Calculated properties

thermal ALD of CoSi2 on Co/Si-terminated CoSi2(110) from Co(tmeda)Cl2, then SiH4, doses: 10 Pa for 2 s then 100 Pa for 10 s, with 5 s purges, tmeda: tetramethylethylenediamine | a mean-field microkinetic model on optB88-vdW//rev-vdW-DF2 (worse than guessing on published processes) (remark: this model missed its lab check; growth from the precursor alone may be false; the model has no sink for the precursor's carbon, so any that stays limits growth; some by-products' volatility is assumed; saturation is unsure, as dense layers rebuild the surface; self-limited growth, with solid C favoured; not yet steady) | net Co GPC at 100 °C: 0.30 atoms/nm² | net Si GPC at 100 °C: 0.60 atoms/nm²